formula	system	method	electron affinity (EA) [eV]	experiment
CdI2-type stannic selenide	freestanding sheet, 1 monolayer	LDA	5.52	SnSe2 (P-3m1): electron affinity = 5.18 eV (n-type)